Q: What does r2SCAN give for the 119Sn nuclear gamma resonance (NGR) spectrum of Sn2 Sr3 (P4/mbm)?
A: The nuclear quadrupole splitting of Sn is 1.33 mm/s, the main component V_zz of the EFG tensor at Sn is -14.7 ×10²¹ V/m² and the quadrupole asymmetry parameter for tin is 0.76.

Q: What does r2SCAN give for the 197Au nuclear gamma resonance (NGR) spectrum of Au1 Ca2 Cu3 Ga4 (P-4m2)?
A: The nuclear quadrupole splitting of Au is 0.15 mm/s, the main component V_zz of the EFG tensor at Au is 1.45 ×10²¹ V/m² and the quadrupole asymmetry parameter for gold is 0.00.

Task: estimate the r2SCAN result for the 193Ir nuclear gamma resonance (NGR) spectrum of Ir1 La2 Zn7 (P-4m2).
Answer: nuclear quadrupole splitting of Ir 0.54 mm/s, main component V_zz of the EFG tensor at Ir 3.48 ×10²¹ V/m² and quadrupole asymmetry parameter for iridium 0.00

Q: What does r2SCAN give for the 197Au nuclear gamma resonance (NGR) spectrum of Au1 La6 Ru2 (C2/m)?
A: The nuclear quadrupole splitting of Au is 2.34 mm/s, the main component V_zz of the EFG tensor at Au is 21.4 ×10²¹ V/m² and the quadrupole asymmetry parameter for gold is 0.43.

Task: estimate the r2SCAN result for the 197Au nuclear gamma resonance (NGR) spectrum of Au1 Nb1 S2 (P-6m2).
Answer: nuclear quadrupole splitting of Au -4.36 mm/s, main component V_zz of the EFG tensor at Au -41.1 ×10²¹ V/m² and quadrupole asymmetry parameter for gold 0.00

Task: estimate the r2SCAN result for the 193Ir Mössbauer spectrum of TiNbIrPt (Pmmm).
Answer: nuclear quadrupole splitting of Ir 0.29 mm/s, main component V_zz of the EFG tensor at Ir 1.83 ×10²¹ V/m² and quadrupole asymmetry parameter for iridium 0.32

Q: What does r2SCAN+rVV10 give for the 197Au nuclear gamma resonance (NGR) spectrum of Au1 Nb4 P2 S20 (C2/c)?
A: The nuclear quadrupole splitting of Au is -5.59 mm/s, the main component V_zz of the EFG tensor at Au is -51.6 ×10²¹ V/m² and the quadrupole asymmetry parameter for gold is 0.36.

Q: What does r2SCAN give for the 197Au nuclear gamma resonance (NGR) spectrum of Au1 Nb1 (Cmme)?
A: The nuclear quadrupole splitting of Au is 0.49 mm/s, the main component V_zz of the EFG tensor at Au is 4.59 ×10²¹ V/m² and the quadrupole asymmetry parameter for gold is 0.24.